{"compound": "Mg3ZnCd2Te6", "space_group": "P31m", "method": "PBEsol", "remark": "doubtful", "εs": 9.6}
{"compound": "In2Ga3BAl2P8", "space_group": "Pm", "method": "PBEsol", "remark": "doubtful", "εs": 13.2}